DFT results

bare, unpassivated amorphous InGaZnO4, In atom (bonded to 3 C, and to O of the surface) of intact adsorbed InEt3, adsorbate coverage of 0.86 per nm² by HSE06 ΔSCF on r²SCAN+rVV10 geometries (remark: not checked against measurements; one small patch, and a learned potential made the glass; at best metastable, as a reacted form is lower) -> core-level In 3d5/2 binding-energy shift (relative to In bonded to 3 C in gaseous InEt3) -0.58 eV
(0001)-oriented α-Al2O3 with its surface hydroxylated to 15.3 bridging OH per nm², Si atom (bonded to 4 F, and to O of the surface) of intact adsorbed SiF4, adsorbate coverage of 0.73 per nm² by r²SCAN+rVV10 (remark: a bond of the surface opens) -> shortest Si-F bond distance 1.62 angstrom, longest Si-F bond distance 1.68 angstrom, distance from adsorbate Si to the bonded surface O atom 1.72 angstrom, z coordinate relative to the highest non-hydrogen atom of the slab without adsorbate 2.0 angstrom